Calculations on a bilayer of GaSe-type Ga2SSe (S-Ga-Ga-Se from the bottom) on GaSe in AbbA AccA stacking (sites lettered from the bottom, anions in capitals, strained to a common lattice) with optB86b-vdW (remark: not checked against measurements; sensitive to the choice of valence shells) yield an energy difference from the AbbA BaaB stacking of 67.79 meV per unit cell and an interlayer distance between facing atomic planes of 3.795 angstrom.